Computed values

Formula	Symmetry	Method	Result
MoAlB4	#191	DFT (r2SCAN)	formation energy per atom -0.17 eV/atom
InSn8	#74	r²SCAN+rVV10	net magnetic moment μ 0.00 μB per atom
K2NbO3(OH)	#9	at 0 K, r²SCAN	maximum clamped Pockels coefficient r^S 59.44 pm/V; clamped (n³r)_max 466.0 pm/V; maximum clamped n³r/ε (ε along the applied field) 12.36 pm/V
CsIrF6	#148	hybrid DFT (HSE06)	calculated E_gap 1.98 eV